cubic BaSi2: theory against experiment

### Lattice constant a
| source | value | notes |
|---|---|---|
| r2SCAN | 6.736 Å | calculated |
| PBE | 6.754 Å | calculated |
| PBEsol | 6.664 Å | calculated |
| expt. | 6.715 Å | cubic SrSi2 type, metastable phase |